We ran r2SCAN+rVV10 on the lithium barium telluride Li2BaTe2 (I4/mmm) and found that its rigidity modulus is 19 GPa and its elastic modulus is 48 GPa.
When SrSnGeO5 (C2/c) is calculated with r²SCAN, the calculated Kane energy at the minimum direct band gap is 0.00 eV.
We ran PBEsol on the (20-21) surface of YRu3B2 (P6/mmm) and found that its surface energy per unit area is 2.48 J/m^2.
We ran r2SCAN+rVV10 on GaSi2Sb (I-42d) and found that its incompressibility is 69 GPa.